Computed values

TlInS2 (R-3m), p-type conduction
functional: r2SCAN + SOC
remark: The undoped crystal's own electrons and holes change the coefficient by 10 μV/K or more up to 10¹⁸ per cm³ at 900 K, and the second set's often at heavier doping and lower temperature too. Those values hang on the gap, and on giving electrons and holes the same relaxation time. r2SCAN usually makes a gap too narrow. HSE06 gives these bands a gap of 1.21 eV
thermopower S with 1e+18 carriers/cm³ at 900 K: 418 μV/K
thermopower S with 1e+19 carriers/cm³ at 900 K: 400 μV/K
thermopower S with 1e+20 carriers/cm³ at 900 K: 212 μV/K
thermopower S with 1e+21 carriers/cm³ at 900 K: 93 μV/K

wurtzite ZnO
functional: DFT-r2SCAN
wavenumber of the most intense infrared band: 398 cm⁻¹
intensity of the strongest IR band: 663 km/mol
IR intensity summed over all modes: 1010 km/mol
wavenumber of the highest-lying longitudinal polar phonon: 567 cm⁻¹
lab value: zone-centre LO phonon 72 meV, or 581 cm⁻¹ (wurtzite)

Ti2Ni2GeSb (I-42d)
functional: DFT-r2SCAN
rms atomic displacement of titanium per Cartesian direction at 0 K: 0.042 angstrom
rms atomic displacement of nickel per Cartesian direction at 0 K: 0.040 angstrom
rms atomic displacement of germanium per Cartesian direction at 0 K: 0.038 angstrom
rms atomic displacement of antimony per Cartesian direction at 0 K: 0.032 angstrom

SrGa2Se4 (Cccm), at a temperature of 600 K
functional: r2SCAN+rVV10
wavenumber below which modes carry 50% of the heat in a polycrystal with 100 nm grains: 46 cm⁻¹
wavenumber below which modes carry 90% of the heat in a polycrystal with 100 nm grains: 132 cm⁻¹

Lu3TlC (Pm-3m)
functional: HSE06 + SOC
S (undoped, τ ∝ 1/DOS, 300 K): 30 μV/K
S (undoped, τ ∝ 1/DOS, 600 K): 7 μV/K
S (undoped, τ ∝ 1/DOS, 900 K): -7 μV/K

Na2TiI6 (P2_1/c)
functional: DFT-r2SCAN
Fröhlich polaron binding energy E_p (hole): 52 meV
Fröhlich polaron binding energy E_p (electron): 64 meV

AgBS2 (P2_1)
functional: DFT-r2SCAN
remark: signs depend on the cell's orientation
piezoelectric stress coefficient e34: 0.18 C m⁻²
piezoelectric stress coefficient e36: -0.04 C m⁻²

CdBeSe2 (Pmn21)
functional: DFT-r2SCAN
wavenumber of the most intense infrared band: 473 cm⁻¹
intensity of the strongest IR band: 428 km/mol
IR intensity summed over all modes: 1493 km/mol
wavenumber of the highest-lying longitudinal polar phonon: 519 cm⁻¹

PrCuAl3 (I4mm)
functional: DFT-r2SCAN
pressure dependence ∂ν_i/∂P of the highest-frequency vibration: 6.0 cm-1/GPa
mode Grüneisen parameter of the highest-frequency phonon: 1.59
minimum of −∂ln ω_i/∂ln V over modes with ω_i ≥ 50 cm-1: 1.44
K: 89 GPa

Ca3GaN3 (P6_3/m), at a temperature of 300 K
functional: DFT-r2SCAN
lattice contribution to the thermal conductivity parallel to a: 6.9 W m-1 K-1
b-axis lattice thermal conductivity: 6.9 W m-1 K-1
lattice thermal conductivity along [001]: 8.8 W m-1 K-1

NaHF2 (R-3m), electrons
functional: r2SCAN + SOC
maximum power factor per unit relaxation time (PF/τ) at 300 K: 3.3 ×10¹⁰ W/(m K² s)
maximum power factor per unit relaxation time (PF/τ) at 600 K: 9.3 ×10¹⁰ W/(m K² s)
maximum power factor per unit relaxation time (PF/τ) at 900 K: 17 ×10¹⁰ W/(m K² s)

CuAu-ordered CuInSe2
functional: r2SCAN+rVV10
E_f: -0.5 eV atom⁻¹
lab value: CuInSe2 (I-42d): formation enthalpy -200 kJ/mol